Computed values

DFT-HSE06 predicts that a complex of a vacancy on the O sublattice and a Na atom occupying a Mg lattice site (V_O–Na_Mg) in MgO [Fm-3m, No. 225] (charge 0, spin 1/2, about C4v symmetry, nucleus: O with 6 Mg at 2.09 to 2.14 Å, 3.67 Å from the atom with the most spin, mean of 4 alike) (remark: the sign means little, as η is near 1) has a C_Q(¹⁷O) of -0.56 MHz and a quadrupole asymmetry parameter of 0.94.
r²SCAN+rVV10 gives Al0.75Sc0.25N in the zinc blende structure with silicon occupying 4.17% of the cation sites and carbon 4.17% of the anion sites (σ = 0, single SQS configuration, Al34Sc12Si2C2N46) an average Bader charge of Al of 2.48 e, an average Bader charge of Sc of 1.87 e, an average Bader charge of Si of 3.04 e, an average Bader charge of N of -2.32 e and an average Bader charge of C of -2.99 e.